rhombohedral K2ScSbSe4 [R-3m] by DD-RSH-CAM with spin-orbit coupling -> theoretical band gap 1.61 eV
SrPbAl4O2(BO3)4 [R-3] by HSE06 -> theoretical band gap 6.01 eV
triclinic Bi4Nb10TcTeO36 [P1] by HSE06 -> theoretical band gap 2.74 eV
trigonal LiMgB15C3N12 [P-3] by HSE06 -> theoretical band gap 1.69 eV